Computed values

Q: What does HISS give for the F dopant at the O site of amorphous In-Zn-O with cation ratio In:Zn = 1:5 (remark: a learned potential made the glass; not checked against measurements; some of its traps are shallow in r2SCAN, and may ionise in a larger cell)?
A: The σ[ε(+1/-1)], site-to-site is 0.31 eV.

Task: estimate the CCSD(T)//ωB97X-D3(BJ) result for the gas-phase dissociative ionization e⁻ + acnac → CH3C(O)CHC(CH3)NCH2⁺ + H + 2 e⁻ (parent molecule: the neutral radical of the 4-methylamino-3-penten-2-onato ligand) (remark: not checked against measurements).
Answer: thermodynamic energy threshold E_thr at 0 K 10.05 eV